DFT (r2SCAN) gives Cr solute at the Σ17 (530)[001] symmetrical tilt GB in bcc Mo (substituting on the most open Mo site, one solute atom per 0.87 nm²) (remark: this method missed its lab check) a segregation energy from a substitutional site in bulk Mo (negative if bound) of 0.12 eV.
DFT (r2SCAN) gives the Au-decorated Mo(110)–bcc Ta(110) coincidence interface (substituting on the most compressed Mo site, one solute atom per 0.63 nm², matched at 9:8 surface cells, rotated by 19.5°, Ta strained by 1.1% and 1.1%) (remark: not checked against measurements; an idealized interface, with no sites tried inside the Ta; an atom of the conductor has entered the other material) a segregation energy from a substitutional site in bulk Mo (negative if bound) of 0.26 eV.
DFT (r2SCAN) gives interfacial Sb in the Mo(110)/Si3N4(0001) coincidence interface (beta polymorph of Si3N4) (substituting on the most compressed Mo site, one solute atom per 1.05 nm², matched at 15:2 surface cells, rotated by 19.5°, Si3N4 strained by 3.6% and 1.5%) (remark: not checked against measurements; an idealized interface, with no sites tried inside the Si3N4) a segregation energy from a substitutional site in bulk Mo (negative if bound) of 0.48 eV.
DFT (r2SCAN) predicts that Bi segregated to the coincidence interface between Mo(110) and Ru(0001) (substituting on the most compressed Mo site, one solute atom per 1.05 nm², matched at 15:16 surface cells, rotated by 24.7°, Ru strained by 3% and 0.9%) (remark: not checked against measurements; an idealized interface, with no sites tried inside the Ru) has a segregation energy from a substitutional site in bulk Mo (negative if bound) of -0.54 eV.
DFT (PBEsol) gives Pt at the coincidence interface of Mo(110) with TiN(001) (one solute atom per 0.84 nm², matched at 12:10 surface cells, rotated by 26.2°, TiN strained by -1.9% and -4.1%) (remark: not checked against measurements; an idealized interface, with no sites tried inside the TiN) a segregation energy from a substitutional site in bulk Mo (negative if bound) (most stable site) of -1.12 eV.
DFT (r2SCAN) predicts that Ni segregated to the coincidence interface between Mo(110) and Ti(0001) (substituting on the most open Mo site, one solute atom per 1.05 nm², matched at 15:14 surface cells, rotated by 0.4°, Ti strained by 1.4% and -0.6%) (remark: not checked against measurements; an idealized interface, with no sites tried inside the Ti; the partner has distorted; may depend strongly on the coverage) has a segregation energy from a substitutional site in bulk Mo (negative if bound) of -0.55 eV.